[r2SCAN] B substituting for Si at the Σ3 (111)[1-10] symmetric tilt grain boundary in diamond-cubic Si, charge state q = -1, one solute per 1.16 nm² of boundary (remark: not checked against measurements; no finite-size charge correction): segregation energy at the most stable site, relative to a substitutional site in bulk Si (negative = favorable segregation) = 0.02 eV